First-principles data

| compound | symmetry | system | functional | computed energy band gap [eV] |
|---|---|---|---|---|
| GaAl2B2N5 | Cm | +1.8% shear strain between [001] and [010] | B3LYP | 4.95 |